Calculated properties

- high-temperature monoclinic BiPO4: r2SCAN meta-GGA ion-clamped dielectric constant (r²SCAN) 3.79
- RhNbO4 (rhodium niobium oxide) (P21): r2SCAN meta-GGA ion-clamped dielectric constant (r²SCAN) 8.81